Computed values

densified a-SiO2, reaction Si-O + H2 → Si-H + H-O of one molecule with one Si-O bond, search over bonds of this kind, lowest result by rev-vdW-DF2 on r2SCAN+rVV10 geometries (remark: barely checked against measurements; the glass is a bond-switching model; probably about 0.2 eV too low, to judge by coupled cluster on molecules) => transition-state energy (relative to the free gas and the empty glass) 1.80 eV
La2O3 (amorphous), reaction La-O + H2 → La-H + H-O of one molecule with one La-O bond, bond selected as typical, La–O distance 2.41 Å, first shell of 7 O for the attacked La and 3 La for the leaving O, La–O–La angles involving the bond 104°, 122° by rev-vdW-DF2 on r2SCAN+rVV10 geometries (remark: barely checked against measurements; a learned potential made the glass; other bonds change too; probably about 0.2 eV too low, to judge by coupled cluster on molecules; the search is unsure in glasses with a metal; the attacked bond doesn't fully break; includes a lasting rearrangement of the glass; the product is barely a minimum) => transition-state energy (relative to the free gas and the empty glass) 1.04 eV
amorphous HfSiO4, reaction Hf-O + H2S → Hf-SH + H-O of one molecule with one Hf-O bond, at one 2.09 Å bond picked for a low transition state, with the attacked Hf bonded to 6 O, and the leaving O to 3 Hf at angles of 97° and 151° to the bond by PBE0-D3(BJ) on r2SCAN+rVV10 geometries (remark: barely checked against measurements; a learned potential made the glass; other bonds change too; probably about 0.2 eV too low, to judge by coupled cluster on molecules; the search is unsure in glasses with a metal; the attacked bond doesn't fully break) => transition-state energy (relative to the free gas and the empty glass) -0.27 eV, activation barrier (from the molecule's lowest state beside the bond) 0.84 eV
hydrogenated amorphous silicon, with 10% H (modelled as H12Si108), reaction Si-Si + H2S → Si-SH + H-Si of one molecule with one Si-Si bond, at one 2.41 Å bond picked as typical, with the attacked Si bonded to 4 Si, and the leaving Si to 4 Si at angles of 90°, 107° and 118° to the bond by rev-vdW-DF2 on r2SCAN+rVV10 geometries (remark: barely checked against measurements; a learned potential made the glass; some cells of the glass have a lower form; probably about 0.2 eV too low, to judge by coupled cluster on molecules) => transition-state energy (relative to the free gas and the empty glass) 1.43 eV
MgSiO3 (amorphous), reaction Mg-O + H2 → Mg-H + H-O of one molecule with one Mg-O bond, at one representative 2.03 Å Mg–O bond, attacked Mg coordinated by 5 O, leaving O by 1 Si and 2 Mg at 121° and 124° to that bond by rev-vdW-DF2 on r2SCAN+rVV10 geometries (remark: barely checked against measurements; a learned potential made the glass; other bonds change too; probably about 0.2 eV too low, to judge by coupled cluster on molecules; the search is unsure in glasses with a metal) => transition-state energy (relative to the free gas and the empty glass) 2.42 eV, activation barrier (from the molecule's lowest state beside the bond) 2.01 eV
amorphous Hf2Si2O5N2, reaction Si-O + NH3 → Si-NH2 + H-O of one molecule with one Si-O bond, at one 1.61 Å bond picked for a low transition state, with the attacked Si bonded to 3 O and 1 N, and the leaving O to 1 Si and 1 Hf at an angle of 166° to the bond by PBE0-D3(BJ) on r2SCAN+rVV10 geometries (remark: barely checked against measurements; a learned potential made the glass; other bonds change too; probably about 0.2 eV too low, to judge by coupled cluster on molecules; the search is unsure in glasses with a metal; the highest of 2 saddles; the attacked bond doesn't fully break; a higher saddle may lie on the way) => transition-state energy (relative to the free gas and the empty glass) 0.51 eV
fluorinated Y2O3(111) surface of the bixbyite phase at a F coverage of 3.1 nm⁻², ligand transfer F* + TiCl4 → Cl* + TiFCl3, which hands Cl to a top Y atom (originally bonded to 3 O and 3 F), surface area of 1.94 nm² per cell by ωB97M-V//r2SCAN+rVV10 (remark: r2SCAN+rVV10 missed its lab check on barriers; the products lie above the transition state; the saddle covers only part of the step) => transition-state energy (relative to the separated reactants) -1.55 eV
silicon-rich amorphous SiN:H containing 13 at.% hydrogen (modeled as Si52N56H16), reaction Si-Si + HCl → Si-Cl + H-Si of one molecule with one Si-Si bond, reaction at one typical bond 2.44 Å long, with 3 N and 1 Si around the attacked silicon and 3 N and 1 Si around the outgoing one, whose remaining bonds lie 90°, 114° and 119° from the reacting bond by PBE0-D3(BJ) on r2SCAN+rVV10 geometries (remark: barely checked against measurements; the glass is a bond-switching model; probably about 0.2 eV too low, to judge by coupled cluster on molecules) => transition-state energy (relative to the free gas and the empty glass) 3.57 eV, activation barrier (from the molecule's lowest state beside the bond) 0.09 eV
Si4O5N2 (amorphous), reaction Si-O + HCl → Si-Cl + H-O of one molecule with one Si-O bond, one representative site, d(Si–O) = 1.61 Å, ∠Si–O–Si = 167°, attacked Si bound to 2 O + 2 N, leaving O to 2 Si by r2SCAN+rVV10 (remark: barely checked against measurements; a learned potential made the glass; probably about 0.2 eV too low, to judge by coupled cluster on molecules; the highest of 2 saddles; a higher saddle may lie on the way) => transition-state energy (relative to the free gas and the empty glass) 1.49 eV, activation barrier (from the molecule's lowest state beside the bond) 1.02 eV
Ge(100)-(2×1), with one OH and one H on each dimer, and every OH on the same side of the row, etch step (*Ge)2(*GeH)Ge(OH) + HCl(g) → (*Ge)(*GeH)GeCl(OH) + *GeH (HCl breaking the Ge-Ge back bond), at the Ge that starts bonded to O at 1.80, Ge at 2.44, Ge at 2.45 and Ge at 2.52 Å, whose 2.45 Å bond breaks, 1.28 nm² cell by HSE06-D3(BJ)//r2SCAN+rVV10 (remark: r2SCAN+rVV10 missed its lab check on barriers; a higher saddle may lie on the way; a lower path may exist; the saddle covers only a later part of the step) => transition-state energy (relative to the separated reactants) 1.60 eV
amorphous sp²-BN, reaction B-N + H2S → B-SH + H-N of one molecule with one B-N bond, search over bonds of this kind, lowest result by PBE0-D3(BJ) on r2SCAN+rVV10 geometries (remark: barely checked against measurements; the glass is a bond-switching model; probably about 0.2 eV too low, to judge by coupled cluster on molecules) => transition-state energy (relative to the free gas and the empty glass) 0.09 eV
amorphous GeO2, reaction Ge-O + HCl → Ge-Cl + H-O of one molecule with one Ge-O bond, mean over 3 typical bonds by r2SCAN+rVV10 (remark: barely checked against measurements; a learned potential made the glass; probably about 0.2 eV too low, to judge by coupled cluster on molecules; at some sites the attacked bond doesn't fully break; a higher saddle may lie on the way; at some sites a higher saddle may lie on the way) => transition-state energy (relative to the free gas and the empty glass) 0.61 eV, activation barrier (from the molecule's lowest state beside the bond) 0.94 eV
GaN (0001) terminated by OH on 75% of the top Ga sites and H2O on the other 25%, reaction O-H* + AlMe3 → O-AlMe2* + CH4 (first ligand exchange), A = 1.05 nm² per surface cell by RPBE//r2SCAN+rVV10 (remark: r2SCAN+rVV10 missed its lab check on barriers; the polar slab has an unscreened field) => transition-state energy (relative to the separated reactants) 0.21 eV, reverse barrier (from the adsorbed products) 2.03 eV
H-free amorphous silicon oxycarbide with 9 at.% C (Si42C10O64 model), reaction Si-C + CH3OH → Si-OCH3 + H-C of one molecule with one Si-C bond, scissile bond 2.05 Å, one site picked for a low-lying TS, Si reaction center bound to 2 O and 2 C, departing C bound to 4 Si at 100°, 101° and 113° from the scissile bond by r2SCAN+rVV10 (remark: barely checked against measurements; the glass is a bond-switching model; probably about 0.2 eV too low, to judge by coupled cluster on molecules) => transition-state energy (relative to the free gas and the empty glass) 0.18 eV, activation barrier (from the molecule's lowest state beside the bond) 0.73 eV
surface-fluorinated monoclinic ZrO2(-111) (F coverage: 18.0 atoms/nm²), ligand transfer F* + TiCl4 → Cl* + TiFCl3, which hands Cl to a top Zr atom (originally bonded to 5 F and 3 O; already with 2 Cl in place of as many F), surface area of 1.33 nm² per cell by r2SCAN+rVV10 (remark: this method missed its lab check on barriers; a lower path may exist; other bonds change too; the products lie above the transition state; the saddle covers only part of the step; the starting surface has a lower form; the surface is metastable, as it has a lower form) => transition-state energy (relative to the separated reactants) -0.37 eV
hydrogenated a-SiC containing 42 atom % H (Si40C44H60 supercell), reaction Si-C + CH3OH → Si-OCH3 + H-C of one molecule with one Si-C bond, scission of one typical 1.86 Å bond, first shell of attacked Si: 1 H + 3 C, of departing C: 4 Si, Si–C–Si angles involving this bond 95°, 104° and 109° by r2SCAN+rVV10 (remark: barely checked against measurements; the glass is a bond-switching model; probably about 0.2 eV too low, to judge by coupled cluster on molecules) => transition-state energy (relative to the free gas and the empty glass) 2.75 eV, activation barrier (from the molecule's lowest state beside the bond) 2.33 eV